PBEsol on HSE06 geometries gives a manganese atom occupying a gallium lattice site in gallium mononitride (charge -1, spin 5/2, about C3v symmetry, nucleus: N with 3 Ga at 1.90 to 1.91 Å and 1 Mn at 2.07 Å, 2.07 Å from the atom with the most spin, mean of 3 alike) a ¹⁴N isotropic hyperfine coupling constant of 1.07 MHz, a ¹⁴N anisotropic hyperfine constant b (A∥ = a + 2b) of 0.39 MHz, a ¹⁴N nuclear quadrupole coupling constant of -1.36 MHz and a spin density integrated over the atom's Voronoi cell of 0.092 electrons.

r2SCAN+rVV10//rev-vdW-DF2 predicts that the surface reaction CH₂CCHCCH* + O* ⟶ CHCCHCCH* + OH* on the Mo(110) slab (remark: the same calculation in rev-vdW-DF2 missed its lab check) has a barrier height from the separately adsorbed reactants of 1.27 eV.

harmonic transition-state theory on rev-vdW-DF2 predicts that the reaction Mo(NH2)(CO)3* → Mo(NH2)(CO)2* + CO* on Mo/N-terminated β-Mo2N(001) (remark: this method missed its lab check on barriers) has a base-10 logarithm of the forward reaction rate constant in s⁻¹ at 200 °C of 9.6, a base-10 logarithm of the forward reaction rate constant in s⁻¹ at 300 °C of 10.1 and a base-10 logarithm of the forward reaction rate constant in s⁻¹ at 400 °C of 10.5.

optB88-vdW//rev-vdW-DF2 gives the Langmuir–Hinshelwood reaction between Al(N(CH₃)₂)3* and NiCl₂* yielding Al(N(CH₃)₂)3Cl* and NiCl* on the Al/Ni-terminated NiAl(110) slab (remark: this method puts whole depositions too far uphill) a ΔE_rxn (species adsorbed separately) of 0.19 eV.

harmonic transition-state theory on rev-vdW-DF2 predicts that the fragmentation of surface-bound SiCl₂OCH(CH₂N(CH₃)₂)(CH₃) into SiCl₂ and 1-dimethylamino-2-propanolate (dmap) adsorbates on δ-Ni₂Si(100) with nickel termination (lattice constants b < a < c) (dmap: 1-dimethylamino-2-propoxide) (remark: this method missed its lab check on barriers; the barrier may be too low, as DFT didn't follow the whole path) has a base-10 logarithm of the forward reaction rate constant in s⁻¹ at 200 °C of 0.5, a base-10 logarithm of the forward reaction rate constant in s⁻¹ at 300 °C of 2.6, a base-10 logarithm of the forward reaction rate constant in s⁻¹ at 400 °C of 4.1 and a log10 kb (s⁻¹ per site, unit coverages) at 300 °C of 6.1.

HSE06 on r2SCAN geometries predicts that heavily doped InP (F-43m) with 3.12% substitution of P by Si ([Si] = 6.1×10²⁰ cm⁻³) (regular array of uncharged dopant atoms, r2SCAN+rVV10-optimized cell of the undoped host, spin-orbit effects omitted) (remark: this method missed its lab check) has a computed bandgap shift upon doping, measured between the host-like band edges of -0.084 eV.

LAK on r2SCAN geometries predicts that a Ga atom (neighbours O at 1.83, 1.86, 1.87 and 1.89 Å; nearest metal Ga at 3.09 Å; 2.32 Å from the defect) at interstitial H (charge +1; as a hydroxyl; nearest metals Ga at 2.3 Å, Zn at 2.4 Å, Ga at 3.3 Å, Zn at 3.3 Å and Zn at 3.4 Å) in amorphous In-Ga-Zn oxide (In:Ga:Zn = 1:3:2) (remark: such values missed their lab check; a learned potential made the glass; the sign means little, as η is near 1) has a ⁷¹Ga quadrupole coupling constant (C_Q) of -14.1 MHz and an electric-field-gradient (EFG) asymmetry η of 0.96.

r2SCAN-D4//ωB97X-D3(BJ) predicts that the gas-phase dissociation MoCpH2 → MoCpH + H (remark: not checked against measurements; a ground state's spin is unsure) has a BDE(0 K) of 2.83 eV.

r2SCAN+rVV10 predicts that HfO₂ with the monoclinic P21/c structure, Mg acceptors on 3.12% of the cation sublattice, O-site vacancies (1.56%) providing charge compensation (Hf₃₁MgO₆₃ SQS supercell, one configuration, matched to the polar phase's (001) plane at +2% biaxial strain, own lowest-energy orientation) has a crystal density of 9.917 g/cm^3 and an ω_eff of the polar phonons of 345 cm⁻¹.

ωB97X-D3(BJ) predicts that gaseous TaMe⁺ (quartet, cation of: methyltantalum) has a Hirshfeld charge on Ta of 0.95 e, a methyl ligand Hirshfeld charge q(Me) of 0.05 e, a Hirshfeld spin on Ta of 2.94 and a spin population on the CH₃ ligand from Hirshfeld analysis of 0.07.

DFT-HSE06 gives Ti on In's site with added H near the interface of amorphous HfO2 on amorphous In3GaZn2O8 (3.1 Å into the amorphous In3GaZn2O8 from interface 1) (remark: one site in one model; not checked against measurements) an Eb(H) referenced to H interstitial 6.3 Å inside a-In₃GaZn₂O₈, bound > 0, EF = EV of a-In₃GaZn₂O₈ of -0.28 eV, an Eb(H) referenced to H interstitial 6.3 Å inside a-In₃GaZn₂O₈, bound > 0, EF = midgap of a-In₃GaZn₂O₈ of -0.28 eV and an E_bind (> 0 if bound) relative to interstitial H 6.3 Å into amorphous In₃GaZn₂O₈, EF at CBM (a-In₃GaZn₂O₈) of -0.28 eV.

DFT-r2SCAN gives a tin atom occupying an aluminum lattice site in aluminium arsenide a Bader charge on Sn for defect charge state q = +1 of 0.87 e.